| crystal | symmetry | system | functional | remark | isotropic hf interaction constant a of ⁶⁹Ga [MHz] | b(⁶⁹Ga) (axial hf term, A∥ = a + 2b) [MHz] |
|---|---|---|---|---|---|---|
| wurtzite GaN | P63mc | Tc on Ga's site, charge +1, spin 1/2, about Cs symmetry, nucleus: Ga with 4 N at 1.92 to 2.01 Å, 3.12 Å from the atom with the most spin | PBEsol on HSE06 geometries | the isotropic part lacks core polarization | 106 | 7.17 |
| β-Ga2O3 | C2/m | Fe on Ga's site next to interstitial Li, charge +1, spin 5/2, on the Ga site with 6 O at a mean 2.00 Å, about C1 symmetry, nucleus: Ga with 4 O at 1.83 to 1.86 Å, 3.3 Å from the atom with the most spin | r2SCAN on HSE06 geometries | the isotropic part lacks core polarization; in a test radical the isotropic part was over 25% off the all-electron value | 6.68 | 0.85 |